formula & space group & method & ΔE$_{f}$ [eV/atom] \\
\hline
GdRhP & #109 & r²SCAN & -1.36 \\